Calculated properties

Within rVV10, Ta₂Nb₃Ti₂ [R3̄m] is found to have a mean atomic volume of 18 Å³/atom.

Within BEEF-vdW, WTe3 [Cmcm] (+3.6% shear strain between [001] and [100]) is found to have an average DOS within approximately ±0.2 eV of the Fermi level of 0.407 states/eV per atom, an E_strain of 5.719 meV/atom and a shear stress component of 1.878 GPa.